First-principles data

Strontium substituting for zinc in cubic ZnS was studied in r2SCAN meta-GGA, where its Bader charge of the Sr atom in charge state 0 equals 1.48 e.